Q: What does r2SCAN meta-GGA give for Li6Ce2BiAs3 in Cm (remark: doubtful: it includes the strain energy of another functional's geometry)?
A: The mixing enthalpy with respect to P-3m1 Li₃CeAs₂ and P-3m1 Li₃CeBi₂ is 23.71 meV atom⁻¹.

Q: What does r2SCAN meta-GGA give for Li3CeBiAs in C2/m (remark: doubtful: it includes the strain energy of another functional's geometry)?
A: The mixing enthalpy with respect to P-3m1 Li₃CeAs₂ and P-3m1 Li₃CeBi₂ is 22.59 meV atom⁻¹.